{"compound": "NiRuSi", "space_group": "P3m1", "method": "WC", "density of states within about 0.4 eV of the Fermi level [states/eV per atom]": 0.609}
{"compound": "As2MnSc6", "space_group": "P-62m", "system": "(10-10) face, 6.2 Å slab", "method": "GGA-PBEsol", "surface energy [J/m²]": 1.2}